Calculations on monoclinic Cd$_{3}$ZnS$_{3}$Se (Cm, #8) with SevenNet-l3i5+D3(BJ) (machine-learned potential) yield a frequency of the lowest Γ-point optical mode (negative values denote imaginary frequencies) of 31.02 cm-1.
With HSE06 hybrid DFT, we obtain for a (100)-oriented monoclinic Sc$_{4}$GeO$_{8}$ surface (C2/m, #12) (slab thickness = 5.0 Å) a VBM depth below vacuum of 7.1 eV.
Calculations on a (0001)-oriented trigonal Ir$_{7}$Rh$_{2}$ surface (P-31m, #162) (slab thickness = 13.2 Å) with HSE06 hybrid DFT (remark: doubtful: it includes the strain energy of another functional's geometry) yield a surface energy per unit area of 2.6 J/m2.
With GGA-PBEsol, we obtain for a Li$_\text{Ge}$ center (site 1 of 3) in monoclinic Sn$_{2}$Ge$_{3}$S$_{2}$Se$_{3}$ (Cm, #8) (1/9 substitution) a lattice parameter along the a axis of 6.958 Å, a b of 3.929 Å, a c lattice constant of 16.33 Å, an average distance from the dopant site to its 6 nearest neighbors of 2.763 Å and a change in average atomic volume of -1.550 %.
With GFN1-xTB (tight binding), we obtain for orthorhombic CaMgTi$_{4}$O$_{8}$ (Amm2, #38) a calculated band gap of 0.0 eV.
With DFT-LDA, we obtain for a (100)-oriented tetragonal PbSnSe$_{2}$ surface (P4/nmm, #129) (slab thickness = 8.5 Å) (remark: doubtful: it includes the strain energy of another functional's geometry) a surface energy per unit area of 0.4 J/m2.
With rVV10, we obtain for a Cl$_\text{S}$ center in hexagonal SnSSe (P6$_{3}$mc, #186) (1/8 substitution) a substitution energy of -0.8 eV.
Calculations on the (001) surface of Mg4ZnIn5 (P-1) (13.5 Å film) with rev-vdW-DF2 (remark: doubtful: it includes the strain energy of another functional's geometry) yield a surface energy per unit area of 0.6 J/m2.